Calculated properties

1. WSSe on WSeS: r2SCAN+rVV10 with HSE06 band edges conduction band discontinuity ΔE$_{c}$ (positive if higher in WSSe) 0.659 eV
2. Pt (001)–La$_{2}$O$_{3}$ (0001) interface: r2SCAN+rVV10 interface distance d$_{int}$ 1.97 Å
3. AgAlO$_{2}$ (10-10) grown on SiGe (110): r2SCAN+rVV10 work of separation 1.25 J/m^2, shortest interatomic distance across the interface 1.68 Å, interface dipole Δ 0.196 eV
4. LaOI/GaS van der Waals heterostructure: r2SCAN+rVV10 binding energy E$_{b}$ 10.9 meV/Å², vertical distance between the layers 3.63 Å, interface dipole Δ -0.0267 eV
5. HfSe$_{3}$ (10-1) with a Zn$_{2}$SnO$_{4}$ (100) [spinel (110)] overlayer: r2SCAN+rVV10 with HSE06 band edges valence band discontinuity ΔE$_{v}$ (positive if higher in Zn$_{2}$SnO$_{4}$) -2.66 eV, conduction band discontinuity ΔE$_{c}$ (positive if higher in Zn$_{2}$SnO$_{4}$) -0.671 eV
6. C2/m Al2O3(100) on P63/mmc MoSe2(0001): r2SCAN+rVV10 with HSE06 band edges valence band discontinuity ΔE$_{v}$ (positive if higher in Al$_{2}$O$_{3}$) -2.45 eV, conduction band discontinuity ΔE$_{c}$ (positive if higher in Al$_{2}$O$_{3}$) 2.79 eV
7. B$_{13}$C$_{2}$ (01-12) grown on BiFeO$_{3}$ (11-20): r2SCAN+rVV10 shortest interatomic distance across the interface 1.39 Å, interface dipole Δ 1.37 eV
8. TiGe$_{2}$ (010) grown on Zr (0001): r2SCAN+rVV10 work of separation 3.24 J/m^2, shortest interatomic distance across the interface 2.65 Å, work function difference (TiGe$_{2}$ minus Zr) 0.342 eV
9. MoRu on amorphous ZrO2: r²SCAN (remark: a learned potential made the glass; this method failed a lab check: effective work function on HfO₂) effective metal work function 4.16 eV
10. Pbca PdSe2(001) on P63/mmc MoSe2(0001): r2SCAN+rVV10 work of separation 0.351 J/m^2, shortest interatomic distance across the interface 3.37 Å, interface dipole Δ -0.00490 eV
11. ScNi$_{2}$ (100) grown on Cs$_{2}$PbCl$_{6}$ (100): r2SCAN+rVV10 shortest interatomic distance across the interface 2.26 Å, interface dipole Δ -0.560 eV
12. I41/amd Sn(110) on P-62m TaN(11-20), fit 3: r2SCAN+rVV10 shortest interatomic distance across the interface 2.16 Å
13. GeSe on HfNBr: HSE06 with r2SCAN's spin-orbit shift computed band gap E$_{g}$ of HfNBr 2.97 eV, computed band gap E$_{g}$ of GeSe 1.82 eV
14. F-43m BN(100) on F-43m GaAs(100), fit 2: r2SCAN+rVV10 shortest interatomic distance across the interface 1.87 Å, interface dipole Δ 1.66 eV
15. Mg0.25Zn0.75O/ZnO on GaN(0001): HSE06 with spin–orbit coupling (remark: this method failed a lab check: barrier for holes) valence band discontinuity ΔE$_{v}$ (positive if higher in Mg$_{0.25}$Zn$_{0.75}$O) -0.225 eV
16. fergusonite YNbO4 [C2/c], (010) surface: r²SCAN ionization potential 7.76 eV